{"formula": "1T-HfS2", "case": "atomically thin sheet, 2-layer", "xc": "HSE", "EA [eV]": 4.96}
{"formula": "trigonal ordered Hf0.75Zr0.25S2", "sg": "P-3m1, trigonal", "case": "atomically thin sheet, 1 monolayer", "xc": "PBE+D3(BJ)", "E_f [eV atom⁻¹]": -1.59}
{"formula": "triclinic ordered Ga0.375Al0.625Sb0.875As0.125", "sg": "P1, triclinic", "xc": "HSE", "remark": "doubtful: it includes the strain energy of another functional's geometry", "mixing enthalpy with respect to Cm Ga3Al5Sb8 and Cm Ga3Al5As8 [meV/atom]": 15.21}
{"formula": "zinc-blende GaAs", "sg": "F-43m", "observed": "band gap = 1.43 eV (zincblende)", "xc": "PBE+D3(BJ)", "calculated energy gap [eV]": 0.43}
{"formula": "trigonal FeMnTe2", "sg": "P-3m1, trigonal", "xc": "GGA-PBE", "net magnetic moment μ [μ_B/atom]": 1.25}
{"formula": "HfSn2Te6", "case": "atomically thin sheet", "xc": "GGA-PBEsol", "electronic density of states near the Fermi level (within about 0.4 eV) [states/eV per atom]": 0.390}
{"formula": "tetragonal LaScSi(100)", "sg": "I4/mmm, tetragonal", "case": "4.3 Å thick layer", "xc": "GGA-PBE", "mean NN distance [Å]": 2.803, "z_max − z_min of the slab's atomic positions [Å]": 3.008, "minimum distance between any two atoms [Å]": 2.653}
{"formula": "RbKH2", "sg": "R-3m", "case": "(11-20) surface, 4.1 Å film", "xc": "GGA-PBE", "EA [eV]": 0.99}
{"formula": "orthorhombic CuHf2NaSe5", "sg": "Cmcm, orthorhombic", "xc": "HSE", "calculated energy gap [eV]": 1.32}
{"formula": "rhombohedral Ga2LaO6Y", "sg": "R32, rhombohedral", "xc": "r²SCAN", "E_f [eV atom⁻¹]": -2.94}
{"formula": "monoclinic Al2RhRu", "sg": "Pm, monoclinic", "case": "neutral V_Ru (site 1 of 3), 24 atoms/cell", "xc": "SCAN", "remark": "doubtful", "electronic density of states near the Fermi level (within about 0.4 eV) [states/eV per atom]": 0.278}
{"formula": "trigonal GaSSeTl", "sg": "P3m1, trigonal", "xc": "SevenNet-0+D3(BJ) (machine-learned potential)", "E_f [eV atom⁻¹]": -0.40}
{"formula": "WC-type NW(11-20)", "case": "10.0 Å thick layer", "observed": "NW (phase not stated): work function = 5 eV (capacitor top electrode material)", "xc": "GGA-PBE", "E_vac − E_F [eV]": 4.52}
{"formula": "monoclinic CGe2N8Si3", "sg": "Pm, monoclinic", "xc": "r²SCAN", "remark": "doubtful: the cell and its end members may not have kept one structure", "mixing enthalpy with respect to Pm Ge3Si3N8 and Pm C3Si3N8 [meV/atom]": -3.226}
{"formula": "2H-CdI2", "case": "atomically thin sheet, 2-layer", "xc": "HSE06@PBE", "ionisation energy [eV]": 6.83}
{"formula": "monoclinic SSeSn", "sg": "C2/m, monoclinic", "xc": "PBE+D3(BJ)", "V/N [Å3/atom]": 24.1}